First-principles data

With DFT (PBEsol), we obtain for GdNi$_2$Pd$_2$In (Imm2) (remark: doubtful: the cell and its end members may not have kept one structure) an energy of mixing ΔE$_{mix}$ (reference states: GdNi$_4$In and GdPd$_4$In, both in space group F-43m) of 2.323 meV/atom.